polar orthorhombic Hf0.5Zr0.5O2 (Pca2₁) with N on 3.12% of anion sites, charge-compensated by vacancies on 1.56% of O sites, clamped to the polar phase's (001) plane at 0% biaxial strain, in its own lowest orientation, one quasi-random Hf16Zr16O61N2 cell / r2SCAN+rVV10 / average QTAIM atomic charge of Hf 2.72 e / average QTAIM atomic charge of Zr 2.67 e / average QTAIM atomic charge of O -1.36 e / average QTAIM atomic charge of N -1.71 e